Simulation summary

r²SCAN on HSE06 geometries gives a substitutional Ag dopant paired with interstitial H in diamond cubic silicon (Fd-3m, No. 227) (charge 0, spin 1, about C3v symmetry, nucleus: H with 1 Si at 1.49 Å and 1 Ag at 1.96 Å, part of the defect, 3.16 Å from the atom with the most spin) (remark: not fully relaxed) an isotropic ¹H hyperfine coupling a of 1.01 MHz, an axial ¹H hyperfine coupling b (A∥ = a + 2b) of 0.64 MHz and a net spin on the atom (in its Voronoi cell) of 0.037 electrons.

r²SCAN on HSE06 geometries predicts that vanadium incorporated on the Si sublattice paired with interstitial H in 4H-silicon carbide (4H polytype, charge -1, spin 1/2, on the hexagonal site of Si, about Cs symmetry, nucleus: H with 1 V at 1.66 Å and 2 Si at 1.86 to 1.91 Å, part of the defect, 1.66 Å from the atom with the most spin) has an isotropic ¹H hyperfine coupling a of -23.2 MHz, an axial ¹H hyperfine coupling b (A∥ = a + 2b) of 15.9 MHz and a net spin on the atom (in its Voronoi cell) of 0.025 electrons.